With DD-r2SCAN, we obtain for a substitutional N impurity at the O site in m-hafnia (O site, CN = 3 (Hf), d_avg = 2.08 Å, M = 0 μB (q = +1), 1 μB (q = 0)) (remark: one charge is never the lowest (negative U); a lower electronic state was found; one vibration describes it poorly; such values missed their lab check) a HR factor, q = +1, starting at the q = 0 geometry of 33, an effective phonon energy at charge +1, +1/0 configuration coordinate of 67 meV, a HR factor, q = 0, starting at the q = +1 geometry of 110 and an effective phonon energy at charge 0, +1/0 configuration coordinate of 37 meV.

Calculations on As on Si's site next to a vacancy of O in alpha-quartz SiO2 [P3221] (net spin 0 μB at charge +1 and 1 μB at charge 0, in a metastable form at charge 0) with r2SCAN (remark: one vibration describes it poorly; from an extrapolated curve; such values missed their lab check) yield a HR factor, q = 0, starting at the q = +1 geometry of 160.

Calculations on a complex of a H interstitial and a substitutional P impurity at the Si site in beta-silicon nitride (total spin moment of 0 μB in the +2 charge state and 1 μB in the +1 charge state, with a metastable structure in the +2 charge state) with HSE06 (remark: a lower electronic state was found; it has rearranged away from the named sites; one charge is never the lowest (negative U); the pair isn't bound at some charges; one vibration describes it poorly; from an extrapolated curve; such values missed their lab check) yield a HR factor, q = +1, starting at the q = +2 geometry of 40.